{"compound": "TaSiC₂", "space_group": "P3m1, No. 156", "method": "MACE-MPA-0 (machine-learned potential)", "shear modulus (Hill average) [GPa]": 33.69, "Young's modulus (Hill average) [GPa]": 95.12, "elastic constant C11 [GPa]": 271.1, "elastic constant C12 [GPa]": 139.7, "elastic constant C13 [GPa]": 122.5, "elastic constant C33 [GPa]": 301.8}
{"compound": "Hf₂RuN₃ (hafnium ruthenium nitride)", "space_group": "P3̄m1, No. 164", "method": "DFT (PBE)", "density [g/cm³]": 12.50, "mean distance to the nearest neighbour [Å]": 2.197, "lattice constant a [Å]": 3.248, "lattice constant c [Å]": 14.54, "mean distance from the Ru site to its 6 nearest neighbours [Å]": 2.166}